Calculated properties

Within HSE06@PBE, the (100) surface of NaN₃ (C2/m) (14.8-Å-thick slab) is found to have a valence band maximum below the vacuum level of 6.29 eV.
Within PBE, the (110) surface of B3 AlP (9.7-Å-thick slab) is found to have a valence band maximum below the vacuum level of 5.72 eV.
Within r²SCAN, the (010) surface of NbVO₅ (Cm) (9.3-Å-thick slab) is found to have a valence band maximum below the vacuum level of 6.96 eV.
Within HSE06, the (110) surface of ordered Ge₀.₅Si₀.₅O₂ (I4₁md) (6.5-Å-thick slab) is found to have a valence band maximum below the vacuum level of 9.73 eV.
Within r²SCAN, the (11-20) surface of Al₃BiAsSb (P3m1) (4.3-Å-thick slab) is found to have a valence band maximum below the vacuum level of 5.35 eV.
Within PBE, the (010) surface of GeSiN₂O (Cm) (7.5-Å-thick slab) is found to have a valence band maximum below the vacuum level of 6.44 eV.
The (11-20) surface of R8 Si (R-3) (film thickness: 11.8 Å, termination: H) was studied in LDA, where its valence band maximum below the vacuum level equals 4.68 eV.
The (11-20) surface of CuInO2 (R3m) (7.0 Å film) was studied in r²SCAN, where its valence band maximum below the vacuum level equals 4.73 eV.
Within PBEsol, the (100) surface of beta-NaFeO2-type LiGaS₂ (16.4-Å-thick slab) is found to have a valence band maximum below the vacuum level of 6.06 eV.
An ultrathin sheet of HfNCl (Pmmn) (layer count 2) was studied in PBE+D3(BJ), where its valence band maximum below the vacuum level equals 6.16 eV.
The (010) surface of ordered GeS₀.₅Te₀.₅ (Cm) (11.9-Å-thick slab) was studied in LDA, where its valence band maximum below the vacuum level equals 4.95 eV.
The (010) surface of monoclinic ZrO2 (P21/c) (7.8 Å film) was studied in PBE, where its valence band maximum below the vacuum level equals 3.63 eV.